bare Si(001)-2×1 in a supercell containing four dimers, reaction SiH4(g) → SiH3* + H* (dissociative adsorption) at the two atoms of one dimer (bare Si and bare Si), 1.18 nm² simulation cell | RPBE//r2SCAN+rVV10 (remark: not checked against measurements) | adsorption energy before reaction (negative if bound) 0.01 eV | energy change on going from the separated reactants to the product -1.66 eV